DFT results

With r2SCAN+rVV10, we obtain for a shorted capacitor of wurtzite Zn0.67Mg0.33O (0001) between Re(0001) electrodes (8 cation planes thick, ordered alloy with zigzag chains of the rarer cation, hcp Re strained to fit the film, single domain, planes counted from the interface that the polarization points away from) (remark: not checked against measurements; an interface reacted) a DOS(E_F) of cation plane 1 of 0.028 per eV per cation, a DOS(E_F) of cation plane 2 of 0.0036 per eV per cation, a DOS(E_F) of cation plane 3 of 0.0012 per eV per cation, a DOS(E_F) of cation plane 4 of 0.00042 per eV per cation, a DOS(E_F) of cation plane 5 of 0.00028 per eV per cation and a DOS(E_F) of cation plane 6 of 0.00095 per eV per cation.

Calculations on Fe on Hf's site in HfN (Fm-3m) (rich limits set by the pure elements or spontaneous vacancies, ignoring other compounds) with RPBE on r2SCAN geometries (remark: not checked against measurements) yield a solution energy of Fe under Hf-rich conditions, relative to bulk Fe of 2.43 eV and a solution energy of Fe under N-rich conditions, relative to bulk Fe of 1.66 eV.